Calculated properties

compound	space group	case	functional	remark	result
clean monoclinic ZrO2(001)	-	ordered monolayer of the sulfonic acid C10H5F17O3S (R-SO3H → RSO3* + H*, R = 1H,1H,2H,2H-perfluorodecyl, H* on a surface anion), 3.73 molecules per nm², 1 per cell	optB88-vdW on rev-vdW-DF2 geometries	not checked against measurements; the surface may rebuild to a lower form	energy of reaction per attached molecule starting from the unfunctionalised substrate and the gas (negative if downhill) -4.07 eV
amorphous W39Si23N38 with one added Na atom	-	relaxed from the largest voids, mean over sites	RPBE on r²SCAN geometries	not checked against measurements; a learned potential made the glass; the glass settled further at some sites	E_sol vs. bulk Na -0.07 eV
α-quartz GeO2	P3121	Be on Ge's site	r²SCAN with HSE06 band edges	not converged with the cell's size; the host's gap may be too narrow; the carriers probably lie mostly on the host's atoms	trap level E_t − E_v (3+/2+) 1.00 eV; trap depth E_c − E_t (3+/2+) 4.48 eV
H occupying a single Al vacancy 2.7 Å below the γ-TiAl(110) surface with Al termination	-	indices of the four-atom cell, H sits at the side of the vacancy, whose formation is included	BEEF-vdW on rescaled rev-vdW-DF2 geometries	the same calculation in rev-vdW-DF2 missed its lab check on pure metals	H-for-Al substitution energy vs. ½ H2(g) and bulk Al 2.31 eV; segregation energy relative to the equivalent site 5.5 Å below the surface (negative if this site is favored) 0.08 eV
gaseous SiHMe(OEt)2	-	name: diethoxy(methyl)silane (DEMS)	binary-encounter-Bethe (BEB) theory on Hartree-Fock orbitals with an ωB97M-V threshold	this method missed its lab check	maximum total electron-impact ionization cross section 19.2 Å²
HfO2 on SiO2/Si(110)	-	Hf atom (bonded to 5 O at 2.00 to 2.18 Å and 1 H at 2.04 Å; bonded to the added H; 4.0 Å into the amorphous HfO2 from the SiO2/HfO2 interface nearest the channel's lower face) at interstitial H (charge -1; 3.7 Å into the amorphous HfO2 from the SiO2/HfO2 interface nearest the channel's lower face) in a stack	HSE06 ΔSCF	atoms' shifts narrowly missed their lab check; one small model of the interface; includes a wider rearrangement of the stack; a final state kept from drawing electrons into an empty level; the frozen core made Hf's shifts 21% too large in test molecules	Hf 4f chemical shift from the average binding energy in the bulk-like region of the amorphous HfO2 in the absence of the defect -0.28 eV
TaN	P-62m	ε-phase structure, in tension along [0001], other stresses relaxed	RPBE	the same calculation in r2SCAN missed its lab check; in r2SCAN an instability sets in before the peak	ideal tensile strength (first maximum of the true stress) 69.2 GPa
clean (101)-oriented anatase-type TiO2 surface	-	C atom (bonded to 2 H and 2 C; one of 2 alike) of intact adsorbed BuSH, coverage 0.86 per nm²	r²SCAN ΔSCF on r²SCAN+rVV10 geometries	its lab check passed, but had no case like this	C 1s binding energy (referenced to the vacuum level of the adsorbate-free surface, calibrated to one measured line) 290.21 eV
originally adsorbate-free NiSi(010) (space group setting Pnma, shortest cell edge b) after an uptake of 7.1 N atoms/nm²	-	reaction N(g) → N(surface), 1.13 nm² cell	rev-vdW-DF2//r²SCAN+rVV10	not checked against measurements; a rebuilt layer, which a real surface needn't reach; the starting surface has a lower form	coverage-averaged reaction energy, 0 → this coverage -6.19 eV
fluorinated (-111)-oriented slab of monoclinic HfO2 with 18.3 × 10¹⁴ fluorine atoms per cm²	-	reaction Hf* + 4 F* + 2 Hdmae(g) → Hf vacancy + HfF2(dmae)2(g) + 2 HF(g) (dmae = 2-dimethylaminoethoxide) at a top Hf atom (originally bonded to 6 F; already out on the surface, 6.3 Å from its lattice site), in a rebuilt form of the surface, 1.31 nm² cell	ωB97M-V//r²SCAN+rVV10	r2SCAN+rVV10 missed its lab check on which materials etch; the last uptake includes an O atom's return to its site; the surface has many rebuilt forms, and lower ones may exist; the surface is metastable, as it has a lower form	overall energy of reaction per atom etched 2.11 eV
Rh-doped Mo(111) (one substitutional dopant, site 0.7 Å below the surface)	-	-	RPBE on rescaled rev-vdW-DF2 geometries	the same calculation in rev-vdW-DF2 missed its lab check on pure metals	Rh_Mo defect formation energy with chemical potentials from solid Rh and solid Mo -0.21 eV; segregation energy relative to the equivalent site 5.2 Å below the surface (negative if this site is favored) -0.84 eV
Ti3SiC2	P63/mmc, #194	Be diffusion via vacancies, on Si's site, paired with a vacancy of Si	PBEsol on r²SCAN geometries	not checked against measurements; activation energies built on it missed their lab check	E_m in the (001) plane 0.86 eV; highest saddle-point energy for solute jumps, relative to the most stable solute–vacancy pair 0.74 eV
gas-phase dissociation SbCl3(PMe3) → SbCl3 + PMe3	-	-	CCSD(T)//ωB97X-D3(BJ)	not checked against measurements	BDE(0 K) 0.51 eV
4H-SiC	-	nearest-neighbor Mg_Si–F_i pair, 4H polytype, charge -1, on the Si site with 4 C at 1.88 to 1.89 Å, atom: C with 1 F at 1.44 Å and 3 Si at 1.87 to 1.88 Å, 1.4 Å from the defect	PBEsol ΔSCF on r²SCAN geometries	such values missed their lab check	ΔE_B(C 1s) relative to the same site in the perfect lattice 1.57 eV; C 1s binding energy minus its site-averaged value in the defect-free lattice 1.60 eV
β-Si3N4(0001) passivated by 6.0 NH2 and 6.0 NH per nm²	-	etch step (*N)SiF3 + HF(g) + HF(g) → *NH + HF(g) + SiF4(g) (HF breaking the last Si-N back bond, with a second HF as the proton's relay; once the site has reacted with 2 HF; the site also has a dative bond), 1.50 nm² cell	ωB97M-V//r²SCAN+rVV10 with a CCSD(T) cluster correction	r2SCAN+rVV10 missed its lab check on barriers; a higher saddle may lie on the way; a lower path may exist; other bonds change too; the reference surface relaxed to a lower form; the saddle covers only a later part of the step	reaction barrier with respect to the adsorbed reactant 2.06 eV
amorphous HfO2 with 6.7 OH per nm²	-	surface O atom (bonded to 2 H and Hf; donating an H bond to O; 0.1 Å below the adsorbate-free surface's top heavy atom) beside reacted SiMeCl3 (split into CH3Cl2Si (on O) and Cl (on Hf)), coverage 0.84 per nm²	r²SCAN ΔSCF on r²SCAN+rVV10 geometries	its lab check passed, but had no case like this; one small patch, and a learned potential made the glass; other products may be lower	O 1s binding energy (referenced to the vacuum level of the adsorbate-free surface, calibrated to one measured line) 538.75 eV; oxygen 1s core-electron binding energy shift (ΔCEBE) from the same level in the substrate 4.40 eV; initial-state part of BE(O 1s) − BE(substrate O 1s) 2.46 eV; final-state contribution to the O 1s core-level shift relative to the substrate peak 1.94 eV